DFT results

clean molybdenum (110) versus OH-terminated amorphous SiO2 (4.1 OH/nm²), initial uptake of bis(tert-butylimido)bis(dimethylamido)molybdenum after the inhibitor acetic acid (100 Pa; a full layer wherever it stays), precursor pressure of 10 Pa by transition-state theory on r2SCAN+rVV10 (no better than guessing on published processes) (remark: this method missed its lab check on sticking probabilities; first steps on ideal surfaces, not a film's selectivity; one patch of a glass that a learned potential made; the slab has a lower form; this approach missed its lab check on selectivity; uptake on SiO2 is rough) -> orders of magnitude by which uptake on Mo(110) is faster than on SiO2 at 150 °C -8.5